Q: What does rMS-RPBEl give for Ga2AgSc2 (C2/m) (remark: doubtful: it includes the strain energy of another functional's geometry)?
A: The E_form is -0.55 eV atom⁻¹.

Task: estimate the r²SCAN result for Al3CuRu (I4mm).
Answer: E_form -0.48 eV atom⁻¹

Task: estimate the SOGGA result for W8Nb2Ta (C2/m) (remark: doubtful: it includes the strain energy of another functional's geometry).
Answer: E_form -0.06 eV atom⁻¹

Task: estimate the WC result for Cd6S5Se (Cm) (remark: doubtful: it includes the strain energy of another functional's geometry).
Answer: E_form -0.60 eV atom⁻¹

Task: estimate the r²SCAN result for GaPtZr (P-62m).
Answer: E_form -1.07 eV atom⁻¹

Q: What does MACE-MPA-0 (machine-learned potential) give for an atomically thin sheet of CrCu2Se4 (P-42m) (1 ML) (remark: doubtful: it includes the strain energy of another functional's geometry)?
A: The E_form is -0.26 eV atom⁻¹.

Q: What does PET-OMat-S (machine-learned potential) give for SnNa2I2Cl2 (Cmmm)?
A: The E_form is -1.34 eV atom⁻¹.

Task: estimate the HSE result for Au3CuAg2I8 (C2) (remark: doubtful: it includes the strain energy of another functional's geometry).
Answer: E_form -0.22 eV atom⁻¹

Q: What does AM05 give for InPd8 (I4/mmm) (remark: doubtful: it includes the strain energy of another functional's geometry)?
A: The E_form is -0.21 eV atom⁻¹.

Q: What does SCAN+rVV10 give for Mo5TiTa3 (Cm) (remark: doubtful: it includes the strain energy of another functional's geometry)?
A: The E_form is -0.13 eV atom⁻¹.

Task: estimate the WC result for Zn2Hf3 (P4/mmm) (remark: doubtful: it includes the strain energy of another functional's geometry).
Answer: E_form -0.16 eV atom⁻¹

Task: estimate the HSE result for Ni4Y3LaO10 (Pm).
Answer: E_form -2.56 eV atom⁻¹

Q: What does r²SCAN give for VCrFe4Pt18 (I4/mmm) (remark: not the ground state)?
A: The E_form is -0.34 eV atom⁻¹.

Q: What does r2SCAN+SOC give for RbTl2ClBr2 (Cm) (remark: doubtful: it includes the strain energy of another functional's geometry)?
A: The E_form is -1.38 eV atom⁻¹.

Task: estimate the GGA-PBEsol result for Y3Ag2Al (P4/mmm).
Answer: E_form -0.39 eV atom⁻¹

Task: estimate the rMS-RPBEl result for Mn2Al (I4/mmm) (remark: doubtful: it includes the strain energy of another functional's geometry).
Answer: E_form -0.15 eV atom⁻¹

Q: What does PET-OMAD-S (machine-learned potential) give for Nb2WSi3Ge3 (C2)?
A: The E_form is -0.41 eV atom⁻¹.

Q: What does SG4 give for CuTi4Si4 (C2/m) (remark: doubtful: it includes the strain energy of another functional's geometry)?
A: The E_form is -0.81 eV atom⁻¹.

Task: estimate the r²SCAN result for YInSn (P3m1).
Answer: E_form -0.51 eV atom⁻¹

Q: What does MACE-MPA-0+D3(BJ) (machine-learned potential) give for an atomically thin sheet of ZnSn2O3 (Pmmn) (1 ML)?
A: The E_form is -1.28 eV atom⁻¹.

Q: What does HSE give for NbAl2W12 (I4/m)?
A: The E_form is 0.01 eV atom⁻¹.

Task: estimate the HSE result for Pb2NaLiBr5Cl (P1).
Answer: E_form -1.35 eV atom⁻¹

Q: What does r2SCAN+D3(BJ) give for Zr2TiHfSe2Te6 (P1)?
A: The E_form is -1.10 eV atom⁻¹.

Q: What does BEEF-vdW give for Ti7ScAs8 (Cm) (remark: doubtful: it includes the strain energy of another functional's geometry)?
A: The E_form is -0.91 eV atom⁻¹.